{"formula": "bare Cu(110)", "case": "ordered monolayer of the phosphonic acid C4H11O3P (R-PO(OH)2 → RPO3H* + ½ H2, R = butyl), 3.19 molecules per nm², 2 per cell", "xc": "BEEF-vdW on rev-vdW-DF2 geometries", "remark": "this kind of calculation missed its lab check; such changes were mostly too negative; a thicker slab binds a little more weakly", "change in work function on coating [eV]": -0.81}
{"formula": "clean TiN(100)", "case": "ordered monolayer of the amine C4H11N (R-NH2 → RNH2*, R = butyl), 2-molecule cell, 4.48 molecules/nm²", "xc": "BEEF-vdW on rev-vdW-DF2 geometries", "remark": "this kind of calculation missed its lab check; such changes were mostly too negative; its size may be too small, as electrons can leak through the layer", "change in work function on coating [eV]": -1.07}
{"formula": "bare Pt(111) substrate", "case": "ordered monolayer of the alkyne C10H18 (R-C≡CH → RCC* + ½ H2, R = octyl), 2-molecule cell, 4.28 molecules/nm²", "xc": "BEEF-vdW on rev-vdW-DF2 geometries", "remark": "this kind of calculation missed its lab check; such changes were mostly too negative", "change in work function on coating [eV]": -2.35}
{"formula": "bare α-Al₂O₃(11̄02) slab", "case": "ordered monolayer of the carboxylic acid C13H26O2 (R-COOH → RCOO* + H*, R = dodecyl, H* on a surface anion), 1-molecule cell, 4.11 molecules/nm²", "xc": "r2SCAN+rVV10 on rev-vdW-DF2 geometries", "remark": "this kind of calculation missed its lab check; such changes were mostly too negative", "change in work function on coating (the step in the vacuum level, with no band bending) [eV]": -1.41}
{"formula": "bare Ag(111) substrate", "case": "ordered monolayer of the phosphonic acid C4H11O3P (R-PO(OH)2 → RPO3* + H2, R = butyl), 1-molecule cell, 3.47 molecules/nm²", "xc": "rev-vdW-DF2", "remark": "this kind of calculation missed its lab check; such changes were mostly too negative", "change in work function on coating [eV]": 0.07}
{"formula": "clean rutile TiO₂(110)", "case": "ordered monolayer of the sulfonic acid C6H6O3S (R-SO3H → RSO3* + H*, R = phenyl, H* on a surface anion), 2-molecule cell, 5.23 molecules/nm²", "xc": "optB88-vdW on rev-vdW-DF2 geometries", "remark": "this kind of calculation missed its lab check; sensitive to the slab's thickness; such changes were mostly too negative; not every molecule is bonded to the surface; protons moved, so the layer isn't quite the equation's product", "change in work function on coating (the step in the vacuum level, with no band bending) [eV]": -0.47}
{"formula": "unpassivated (010) face of β-Ga₂O₃", "case": "ordered monolayer of the phosphonic acid C18H39O3P (R-PO(OH)2 → RPO3H* + H*, R = octadecyl, H* on a surface anion), 3-molecule cell, 4.37 molecules/nm²", "xc": "optB88-vdW on rev-vdW-DF2 geometries", "remark": "this kind of calculation missed its lab check; such changes were mostly too negative; protons moved, so the layer isn't quite the equation's product", "change in work function on coating (the step in the vacuum level, with no band bending) [eV]": -1.12}
{"formula": "bare Au(111)", "case": "ordered monolayer of C6H6O (R-OH → RO* + ½ H2, R = phenyl), 3.43 molecules per nm², 1 per cell", "xc": "optB88-vdW on rev-vdW-DF2 geometries", "remark": "this kind of calculation missed its lab check; such changes were mostly too negative; noisy by about 0.05 eV; without the herringbone reconstruction", "change in work function on coating [eV]": -0.47}